Simulation summary

formula  symmetry  theory  remark  magnetic moment per atom [Bohr magnetons per atom]
SnInRh  F-43m  r2SCAN meta-GGA  -  0.00
LaCu2O4  C2/c  r2SCAN meta-GGA  the magnetic order is undecided  0.00
Co2KTe2  I4/mmm  DFT (PBE)  -  0.39
Pt3BiSe5  P31m  r2SCAN meta-GGA  -  0.00
TcOF2  Cc  r²SCAN+rVV10  -  0.00
Fe3Ti2Sb2  R3m  r2SCAN meta-GGA  -  0.00
CsBa2YPa2O9  P-3m1  r2SCAN meta-GGA  -  0.00
rhombohedral PbCsF3  -  r²SCAN+rVV10  -  0.00